## Fe$_{2}$Ni$_{5}$Pt (space group Pmmm, orthorhombic)
rev-vdW-DF2 results
remark: doubtful: it includes the strain energy of another functional's geometry
formation energy from the elements: -0.10 eV/atom

## ZnCd2Hg3S3Te3 (space group Cm)
WC results
remark: doubtful: it includes the strain energy of another functional's geometry
formation energy from the elements: -0.30 eV/atom

## Al$_{3}$NbPt$_{2}$ (space group Pmc2$_{1}$, orthorhombic)
PET-OMat-S (machine-learned potential) results
formation energy from the elements: -0.66 eV/atom

## KLaSn$_{2}$Te$_{6}$ (space group P4/mmm, tetragonal)
PET-OMAD-S (machine-learned potential) results
formation energy from the elements: -0.49 eV/atom

## ordered ZnS$_{0.5}$Se$_{0.25}$Te$_{0.25}$ (space group P3m1, trigonal)
PBE+D3 results
remark: doubtful: it includes the strain energy of another functional's geometry
formation energy from the elements: -0.67 eV/atom

## Cd$_{5}$HgTe$_{6}$ (space group Cm, monoclinic)
DFT-LDA results
formation energy from the elements: -0.33 eV/atom

## CoGe$_{3}$Si$_{3}$W$_{2}$ (space group I4mm, tetragonal)
MS2 results
remark: doubtful: it includes the strain energy of another functional's geometry
formation energy from the elements: -0.04 eV/atom

## Nb2FeCo3 (space group P63/mmc)
PET-OMat-S (machine-learned potential) results
formation energy from the elements: -0.15 eV/atom

## Cr$_{3}$Li$_{5}$Ta$_{3}$ (space group Cmcm, orthorhombic)
DFT (PBE) results
formation energy from the elements: 0.55 eV/atom

## MoO$_{6}$Re (space group Pmm2, orthorhombic)
WC results
formation energy from the elements: -1.85 eV/atom

## ordered CdSe$_{0.5}$Te$_{0.5}$ (space group P3m1, trigonal)
RPBE results
formation energy from the elements: -0.55 eV/atom

## InPt$_{2}$Sb (space group Pmn2$_{1}$, orthorhombic)
DFT (PBEsol) results
formation energy from the elements: -0.43 eV/atom